DFT results

amorphous phase of In-Ga-Zn-O with 3:1:2 cation stoichiometry, Zn atom (bonded to 5 O; to 6 O without the defect; 3.68 Å from the defect) at an O vacancy holding two H (charge +2; as one H on metal and a hydroxyl; the missing O was bonded to 1 In and 2 Zn; nearest metals Zn at 1.9 Å, Zn at 2.0 Å, In at 2.1 Å, In at 3.3 Å and Ga at 3.4 Å) / HSE06 on r2SCAN geometries (remark: such values missed their lab check; a learned potential made the glass) / C_Q (e²qQ/h) of ⁶⁷Zn: 15.1 MHz